With r2SCAN meta-GGA, we obtain for 1.85 at.% P-substituted Ge (Fd-3m, impurity density 8.1×10²⁰ cm⁻³) (neutral dopants on a regular lattice, r2SCAN cell of the dopant-free crystal, SOC off, L valley used for the CBM) (remark: the same calculation in HSE06 missed its lab check; the sampled k-points may miss some valleys) a m*_e,opt of 0.184 m_e and a bare plasma frequency ω_p of 2.47 eV.
Calculations on atomic iodine adsorbed on nickel (111) with rev-vdW-DF2 yield a ΔZPE of adsorption of 0.01 eV, a sum of net atomic Bader charges over the adsorbate of -0.14 e, a work function change upon adsorption at one adsorbate per 0.85 nm² of -0.34 eV and a wavenumber of the stiffest harmonic adsorbate mode of 124 cm-1.
Calculations on a Ga atom (neighbours O at 1.82, 1.88 and 1.88 Å; nearest metal Ga at 3.15 Å; 1.83 Å from the defect) with the most spin in its sphere at an O vacancy (charge +1; the missing O was bonded to 3 Ga; nearest metals Ga at 1.8 Å, Ga at 1.9 Å, Ga at 2.2 Å, Ga at 3.4 Å and Ga at 3.5 Å) in non-crystalline Ga2O3 with LAK on r2SCAN geometries (remark: not checked against measurements; a learned potential made the glass; the isotropic part lacks core polarization; this form is never the stable one in HSE06) yield a Ga-69 isotropic HFCC of 2567 MHz, a ⁶⁹Ga hyperfine tensor principal component with the smallest absolute value of 2487 MHz, a principal value of A(⁶⁹Ga) with the second-largest magnitude of 2488 MHz and a principal ⁶⁹Ga HFCC (largest in magnitude) of 2727 MHz.
With LAK, we obtain for MgRuSn4 (I4/mcm, no. 140) (r2SCAN-optimized geometry) a ballistic-limit conductance per cross-sectional area, current crossing the (001) plane of 0.228 ×10¹⁵ S/m², a ballistic-limit conductance per cross-sectional area, current crossing the (100) plane of 0.0950 ×10¹⁵ S/m², a ballistic-limit conductance per cross-sectional area, current crossing the (110) plane of 0.103 ×10¹⁵ S/m², a ballistic-limit conductance per cross-sectional area, current crossing the (101) plane of 0.157 ×10¹⁵ S/m² and a ballistic-limit conductance per cross-sectional area, current crossing the (111) plane of 0.143 ×10¹⁵ S/m².
Calculations on a K-on-Zn substitution in GaInO4Zn (R3m, #160) with HSE06 hybrid DFT (remark: a lower state may be missing; a further charge may be stable; not checked against measurements) yield a lowest stable defect charge state of -1 e.
With ωB97X-D3(BJ), we obtain for gaseous LaBr3⁻ (doublet, anion of: lanthanum tribromide) a harmonic vibrational frequency of mode 1 of 6 (ascending order) of 6 cm-1, a harmonic vibrational frequency of mode 2 of 6 (ascending order) of 37 cm-1, a harmonic vibrational frequency of mode 3 of 6 (ascending order) of 43 cm-1, a harmonic vibrational frequency of mode 4 of 6 (ascending order) of 170 cm-1, a harmonic vibrational frequency of mode 5 of 6 (ascending order) of 216 cm-1 and a harmonic vibrational frequency of mode 6 of 6 (ascending order) of 217 cm-1.
With r2SCAN meta-GGA, we obtain for wurtzite ZnO containing 50 at.% cadmium relative to total cations (zero stress, single Zn24Cd24O48 SQS, homogeneous polarization switching via the nonpolar h-BN-like phase) (remark: not checked against measurements) a polarization switching barrier of 68.1 meV per formula unit, an end-point energy difference of the switching path (final minus initial) at fixed dopant arrangement of 0.5 meV per formula unit and a c-axis spontaneous polarization, half the polarization change on switching of 72.5 μC cm⁻².
With ωB97X-D3(BJ), we obtain for gaseous GaCl2(OCH2CF3) (name: dichloro(2,2,2-trifluoroethoxo)gallium) a length of the shortest bond between central Ga and ligand Cl of 2.105 Å, a longest Ga–Cl distance from the central atom to a ligand of 2.119 Å, a d(Ga–O) of 1.793 Å, a bond angle ∠(Cl–Ga–Cl) of 122 degrees, a narrowest Cl–Ga–O angle of 118 degrees and a widest Cl–Ga–O angle of 119 degrees.
With RPBE on rescaled rev-vdW-DF2 geometries, we obtain for Ag in place of one Nb atom 4.1 Å below the Si-terminated NbSi2(10-12) surface (remark: the same calculation in rev-vdW-DF2 missed its lab check on pure metals) an Ag-for-Nb substitution energy vs. solid silver and niobium of 3.56 eV.
Calculations on the reaction Mo(cht)(CO)3 → Mo(cht)(CO)2* + CO* (Mo(cht)(CO)3 = tricarbonyl(cycloheptatriene)molybdenum) on clean C54-TiSi2(001) (supercell area 1.57 nm², p_gas = 10 Pa) with transition-state theory on rev-vdW-DF2//r2SCAN+rVV10 (remark: this method missed its lab check on sticking probabilities; a lower, reacted state exists; a structure isn't fully relaxed; includes a rearrangement of the surface; its electronic state is in doubt; other bonds change too; the adsorbed molecule has a nearly broken bond; the product can fall back, so it assumes a further step that takes 1 s; the slab has a lower form) yield a log10 of the net rate per site in s⁻¹ at 150 °C, for this reaction in the absence of competing ones of 1.3, a log10 of the net rate per site in s⁻¹ at 250 °C, for this reaction in the absence of competing ones of 1.1, a log10 of the net rate per site in s⁻¹ at 350 °C, for this reaction in the absence of competing ones of 1.0 and a log10 of the net rate per site in s⁻¹ at 450 °C, for this reaction in the absence of competing ones of 0.9.
Calculations on the gas-phase reaction Ru(C6H6)(cod) → Ru(C6H6) + cod (cod: 1,5-cyclooctadiene) with CCSD(T)//PBE0-D3(BJ) (remark: not checked against measurements) yield a bond-breaking enthalpy at 298 K of 386.8 kJ/mol.
With ωB97M-V//r2SCAN+rVV10, we obtain for the reaction [C2H3O2]* + Ru(tmm)(CO)3 → [C2H3O2]Ru(tmm)(CO)2* + CO (Ru(tmm)(CO)3 = tricarbonyl(trimethylenemethane)ruthenium) at a full inhibitor layer of acetic acid (bound by AcOH + OH* → C2H3O2* + H2O; 4.1 per nm²), less one molecule per cell, on amorphous TiO2 with 4.1 OH per nm² (1.46 nm² cell) (remark: not checked against measurements; its electronic state is in doubt; one patch of a glass that a learned potential made) a reaction energy from the separated reactants to the separated products of 0.71 eV.
Calculations on the gas-phase reaction SnF(OH)3 → SnF(OH)2 + OH with PBE0-D3(BJ) yield a reactant Sn-O distance to the leaving group of 1.937 Å, a sum of Wiberg-Mayer bond orders to the leaving ligand of 0.77, a relaxed force constant of the cleaved bond, before cleavage of 356 N/m, a net charge on the dissociating ligand in the undissociated reactant from Bader analysis of -0.61 e and a bond snapping energy (electronic, unrelaxed fragments) of 370 kJ/mol.
With PBEsol (partly with r2SCAN force constants) + T-matrix and Boltzmann transport, we obtain for an As atom occupying a C lattice site (As_{C}) in 4H-SiC (P6_3mc, no. 186) (4H polytype, C(h) site, q = +1, no phonon-carrier scattering, defect concentration 1×10²⁰ cm⁻³) (remark: the same calculation in r2SCAN missed its lab check on dopants that give free carriers) an average phonon-defect scattering rate at 2 THz due to the mass difference only of 0.48 ns⁻¹, an average phonon-defect scattering rate at 3 THz due to the mass difference only of 3.2 ns⁻¹, an average phonon-defect scattering rate at 4 THz due to the mass difference only of 16 ns⁻¹, an average phonon-defect scattering rate at 6 THz due to the mass difference only of 240 ns⁻¹, an average phonon-defect scattering rate at 8 THz due to the mass difference only of 87 ns⁻¹ and an average phonon-defect scattering rate at 12 THz due to the mass difference only of 67 ns⁻¹.
Calculations on the reaction Mo(NH3)I* → MoI* + NH3* on Mo/N-terminated β-Mo2N(001) with harmonic transition-state theory on optB88-vdW//rev-vdW-DF2 (remark: the same calculation in rev-vdW-DF2 missed its lab check on barriers) yield a 200 °C forward rate constant, log10(k/s⁻¹) of 4.7, a 300 °C forward rate constant, log10(k/s⁻¹) of 6.1 and a 400 °C forward rate constant, log10(k/s⁻¹) of 7.0.
Calculations on an O atom (bonded to 3 In and 1 Ga; 3.22 Å from the defect) at interstitial H (charge -1; as a hydroxyl; nearest metals In at 2.3 Å, Zn at 2.4 Å, In at 2.6 Å, In at 2.7 Å and In at 3.4 Å) in amorphous In-Ga-Zn oxide (In:Ga:Zn = 4:1:1) with HSE06 on r2SCAN geometries (remark: such values missed their lab check; a learned potential made the glass; it may ionize in a larger cell; metals trap two of the electrons, and in HSE06 such forms are almost never as stable as charge +1; includes a lasting rearrangement of the glass) yield a C_Q (e²qQ/h) of ¹⁷O of 3.62 MHz.
With r2SCAN-D4//PBE0-D3(BJ), we obtain for the gas-phase reaction Mo(acac)3 + H2 → MoH(acac)2 + Hacac (acac: acetylacetonato) (remark: not checked against measurements; the saddle lies below the separated products; oxidative addition wasn't searched) a single-step enthalpy barrier at 298 K from separated reactants of 130.3 kJ/mol.
With PBE0-D3(BJ)//ωB97X-D3(BJ), we obtain for the reaction FeCl2(CO)4(g) → FeCl(CO)4(g) + Cl(g) (remark: not checked against measurements; the double hybrid and the other functionals disagree) a BDE at 0 K of 2.40 eV.
With transition-state theory on optB88-vdW//r2SCAN+rVV10, we obtain for the reaction O-H* + RuCpEt(CO)2 → O-Ru(C5H5)(CO)2* + C2H6 (RuCpEt(CO)2 = dicarbonyl(cyclopentadienyl)(ethyl)ruthenium) on a-SiO2 with a surface OH coverage of 4.1 per nm² (supercell area 1.45 nm², p_gas = 10 Pa) (remark: r2SCAN+rVV10 missed its lab check on sticking probabilities; an approximate top, which may be no true saddle; one patch of a glass that a learned potential made; the slab has a lower form) a log10 of the net rate per site in s⁻¹ at 150 °C, for this reaction in the absence of competing ones of 1.0, a log10 of the net rate per site in s⁻¹ at 250 °C, for this reaction in the absence of competing ones of 0.6, a log10 of the net rate per site in s⁻¹ at 350 °C, for this reaction in the absence of competing ones of 0.4 and a log10 of the net rate per site in s⁻¹ at 450 °C, for this reaction in the absence of competing ones of 0.2.
Calculations on the gas-phase reaction Cu(acac)2 → Cu(CH3C(O)CHCO)(acac) + CH3 (acac: acetylacetonate) with ωB97M-V//PBE0-D3(BJ) in PySCF (remark: not checked against measurements) yield a molar reaction enthalpy at 298 K of 320.2 kJ/mol.
With rev-vdW-DF2, we obtain for Al(acac)I2* → AlI2* + acac* on the Al/Sc-terminated Al3Sc(111) surface (acac: acetylacetonate) (remark: this method puts whole depositions too far uphill) a reaction energy at infinite separation of the adsorbed species of 0.44 eV.
Calculations on the reaction Si3H8* → SiH3SiHSiH3* + H* on Si-terminated tetragonal MoSi2(112) precovered with 16.9 Si per nm² (1.24 nm² cell) with RPBE//rev-vdW-DF2 (remark: the surface itself rearranges; the layer rearranges into a lower form than its reference; the layer has a lower arrangement that the search missed; counts from the reactant's rearranged layer) yield an activation energy of the reverse reaction from the separately adsorbed products of 1.81 eV.
With r2SCAN meta-GGA, we obtain for the Σ13 (111) twist grain boundary in fcc Ir (remark: not checked against measurements) an ideal work of separation of 4.16 J m-2.
Calculations on TiO2:Al,H (rutile, 1 Al_Ti + 1 H_i in 8 f.u.) ((110) film at a biaxial strain of +2%, lowest-energy atomic arrangement found, space group P1, ideal rutile basis with a ≤ b) with PBEsol on r2SCAN+rVV10 geometries (remark: not checked against measurements) yield an avg. O Born effective charge (BEC, aa component) of -2.71 e, a bb component of the Born effective charge tensor averaged over O sites of -2.74 e, a mean Born effective charge Z*_cc of O of -3.24 e, an avg. H Born effective charge (BEC, aa component) of 0.66 e, a bb component of the Born effective charge tensor averaged over H sites of 0.59 e and a mean Born effective charge Z*_cc of H of 0.50 e.
With optB88-vdW on rev-vdW-DF2 geometries, we obtain for an ordered monolayer of the phosphonic acid C8H19O3P (R-PO(OH)2 → RPO3H* + ½ H2, R = octyl) on adsorbate-free Co(0001) surface (3.81 molecules/nm², 1 per cell) (remark: not checked against measurements) a ΔE_rxn per molecule (vs uncoated surface + gas, negative if favourable) of -2.60 eV.
Calculations on cleavage on the (311) plane of CaF2 (Fm-3m) (fluorite-type structure, a corrugated cut whose sides interlock by 0.82 Å, with F outermost on both sides) with r2SCAN meta-GGA (remark: this cut was chosen for its relaxed work, and a flat one may break fewer bonds) yield a broken-bond density of 61.2 per nm².
Calculations on single Rh atom on suspended 1H-MoS2 monolayer with three S-column vacancies surrounding a single ring with RPBE on r2SCAN+rVV10 geometries (remark: the same calculation in r2SCAN+rVV10 missed its lab check) yield a binding energy at the global-minimum site with respect to the free atom, positive if bound of 4.92 eV, a transition-state energy relative to the isolated atom, for passage through the sheet of -3.63 eV, an energy at the most stable site relative to an adatom on the pristine sheet of -2.57 eV and a transition-state energy of through-layer migration, adatom on the pristine layer as reference of -1.28 eV.
With PBE0-D3(BJ)//ωB97X-D3(BJ), we obtain for gas-phase CO⁺ formation via e⁻ + RuBr(CO)4 → RuBr(CO)3 + CO⁺ + 2e⁻ (remark: not checked against measurements) a reaction threshold energy from thermochemistry at 0 K of 15.16 eV.
With RPBE//rev-vdW-DF2, we obtain for the reaction Al(N(CH3)2)2(EtCp)* → Al(N(CH3)2)2* + (EtCp)* on Al/Ni-terminated NiAl(110) (remark: an earlier saddle may be higher) an activation barrier relative to the adsorbed reactant of 0.71 eV and an apparent activation energy relative to the gas-phase reactant of 0.39 eV.
With LDA on r2SCAN+rVV10 geometries, we obtain for a free-standing ZrO2 slab (parent phase: polar orthorhombic Pca21, orientation: (101), cation layers: 8) (c-axis polarization, per 37 Å² cell: 2 extra OH⁻ on the positive side, 2 extra H⁺ on the negative side) (remark: not checked against measurements; it may have no barrier to the lower form; sensitive to the arrangement of H; only metastable) an E_vac(P+ face) − E_vac(P− face) of 0.10 eV.
Calculations on Si-N bond scission by aqueous HF in Si(NH2)F2-NH2 (a model cluster for Si3N4) (with 3 extra explicit water molecules and 1 M etchant, via an associative route) with PBE0-D3(BJ)/SMD//B3LYP-D4 (remark: this method missed its lab check) yield a Gibbs energy ΔG at 25 °C of the third intermediate (an adduct) referenced to infinitely separated reactants of -53.9 kJ/mol, a Gibbs free energy of TS4 (Si–F bond formation) relative to the separated reactants at 25 °C of -20.3 kJ/mol, a G(INT4, adduct) − G(separated reactants) at 25 °C of -103.3 kJ/mol, a relative free energy ΔG of the Si–N bond-breaking transition state TS5 at 25 °C (separated reactants taken as zero) of -50.0 kJ/mol and a free energy of the product complex with respect to the isolated reactants at 25 °C of -73.3 kJ/mol.
Calculations on the aqueous equilibrium [Zn(H2O)6]²⁺ + C2H4NO2⁻ ⇌ [Zn(C2H4NO2)(H2O)4]⁺ + 2 H2O (ligand, in any protonation state: glycinate) with LC-ωPBE-D3(BJ)/SMD//B3LYP-D4 with no outer waters (remark: the same calculation in ωB97M-V/SMD missed its lab check; the method's mean absolute error on like measurements is 8.8 log units) yield a log10 of the complex formation constant at 25 °C of 14.0.